According to DFT-PBEsol, the (10-11) face of strontium titanate (SrTiO3) in R-3 (8.9 Å thick layer) has a γ_surf of 0.74 J/m^2.
According to MS-PBEl, In2Cu in Fm-3m has a theoretical E_gap of 0.00 eV.